| formula | space group | theory | result |
|---|---|---|---|
| SnZn₂PAs | No. 99 | PET-OMat-S (machine-learned potential) | lowest ω_opt(Γ) (< 0 if imaginary) 32.41 cm⁻¹ |
| Li₄CaCdSn₂ | No. 166 | PBEsol | mean density of states in a window of roughly ±0.2 eV centred on EF 0.245 states/eV per atom; G_VRH 20.63 GPa; Young's modulus E in the Hill approximation 52.20 GPa; C11 87.43 GPa; C12 14.14 GPa; C13 13.79 GPa |
| TaNbS₅ | No. 74 | PBE | maximum first-shell bond length around tantalum 2.654 angstrom |
| Zr₃HfO₈ | No. 115 | PBEsol | calculated Eg^dir 4.092 eV |